Calculated properties

* wurtzite-structure AlN containing 8.33 at.% magnesium and 8.33 at.% hafnium relative to total cations, zero stress, single Al40Mg4Hf4N48 SQS, lowest-energy unconstrained switching path found, 48 f.u. reversed: HSE06 on r2SCAN+rVV10 geometries (remark: not checked against measurements) polarization reversal barrier 80.3 meV per formula unit
* polar Pca2₁ phase of ZrO2 with 6.25 cat.% Gd and compensating vacancies on 1.56% of O sites, fully relaxed, one Zr30Gd2O63 SQS, uniform shift-across (SA) switching path through Pbcm, O passing through the cation planes: LDA (remark: not checked against measurements) polarization reversal barrier 144.0 meV per formula unit, end-point energy difference of the switching path (final minus initial) at fixed dopant arrangement 15.4 meV per formula unit, c-axis spontaneous polarization, half the polarization change on switching 68.1 μC cm⁻²
* wurtzite GaN doped with 25% Sb on the cation sites, no applied stress, one quasirandom Ga36Sb12N48 supercell, single-domain homogeneous reversal by way of the h-BN-type structure: PBEsol (remark: not checked against measurements; an electronic state is unsure) polarization reversal barrier 398.5 meV per formula unit, end-point energy difference of the switching path (final minus initial) at fixed dopant arrangement 37.7 meV per formula unit
* wurtzite GaN doped with 25% La on the cation sites, no applied stress, one quasirandom Ga36La12N48 supercell, single-domain homogeneous reversal by way of the h-BN-type structure: r2SCAN (remark: not checked against measurements) polarization reversal barrier 366.8 meV per formula unit, end-point energy difference of the switching path (final minus initial) at fixed dopant arrangement 14.8 meV per formula unit, c-axis spontaneous polarization, half the polarization change on switching 113.2 μC cm⁻²